BaSi7P10 (P1), +1.6% biaxial strain in the (001) plane, other dimensions held / DFT (PBEsol) / calculated smallest direct gap 0.746 eV
post-perovskite Fe2O3 (Cmcm), -1.2% biaxial strain in the (010) plane / DFT (PBEsol) (remark: doubtful) / energy relative to the unstrained cell 2.906 meV/atom / mean in-plane stress, positive in tension -4.442 GPa
CuGaMg2Te4 (I-42m) / MACE-MPA-0 (machine-learned potential) / bulk modulus 41 GPa
GeMn2Rh3 (P-3m1), at 6 GPa / r2SCAN meta-GGA / lattice constant a 4.227 Å / lattice constant c 5.196 Å / density 10.14 g/cm³ / mean distance to the nearest neighbour 2.581 Å
C4H8Cl2N8Zn (P21/c) / HSE06+D3(BJ) / calculated smallest direct gap 5.918 eV
BiCa2O6Os (R-3) / mBJ / onset of strong absorption (10 per μm) 2.492 eV / reflectance at 589 nm 20.84 % / refractive index at 589 nm 2.673 / extinction coefficient at 589 nm 0.123 / refractive index at 193 nm 1.901 / extinction coefficient at 193 nm 1.206
NbSe10Sn2Zr2 (P3m1) / rev-vdW-DF2 / calculated band gap 0.0 eV
Cr2BiTe6 (P-31m), spins ferromagnetic / r2SCAN meta-GGA / density of states within about 0.4 eV of the Fermi level 0.479 states/eV per atom / spin polarisation near the Fermi level 1.77 % / largest spin moment on one atom 2.761 μB
Cu2DyGa2 (I4/mmm), on the lattice of DyCu2Si2 / DFT (PBEsol) / mean distance to the nearest neighbour 2.484 Å / mean distance from the Ga site to its 5 nearest neighbours 2.356 Å
LiTaS3 (R3c) / HSE06 hybrid DFT / volume 19 Å³/atom
Bi2EuMg (I4/mmm) / WC / net magnetic moment 1.7 μB/atom
MoO8V2 (Cmm2), -0.75% uniaxial strain along [100] / PBEsol+U / calculated smallest direct gap 1.709 eV
CoIrV2 (R-3m) / r2SCAN meta-GGA (remark: not the ground state) / density of states within about 0.4 eV of the Fermi level 1.017 states/eV per atom / spin polarisation near the Fermi level 22.68 % / largest spin moment on one atom 1.731 μB
Cd2GeP4Sn (C2) / HSE06 hybrid DFT / calculated band gap 1.5 eV
CdCl6RbSb (P312), +1.2% biaxial strain in the (0001) plane / HSE06+BSE / binding energy of the lowest direct exciton 0.992 eV / energy of the lowest bright exciton 3.363 eV / refractive index at 589 nm with excitons 2.053
Co3Nb2Ru (R-3m) / mBEEF / density of states within about 0.2 eV of the Fermi level 1.390 states/eV per atom